1. Y4GaSe3 [No. 221]: r2SCAN unscreened Drude plasma frequency ħω_p 3.30 eV, first (lowest) plasmon energy 15.08 eV, −Re(ε)/Im(ε) at a wavelength of 633 nm 0.14, fraction of incident sunlight absorbed by an opaque specimen 53 %, luminous transmittance of a 10 nm thick film 52 %, average imaginary part of the interband relative permittivity (800–2500 nm) 22
2. LaGaIrO6 [P-31c]: r2SCAN electron density-of-states effective mass 2.8 m_e, N_c at 300 K 1.2e+20 cm⁻³, energy of the next same-spin conduction band above the lowest conduction band 0.00 eV, m_h* 2.8 m_e, effective hole mass for density of states calculations 3.7 m_e, effective DOS N_v (T = 300 K) 1.8e+20 cm⁻³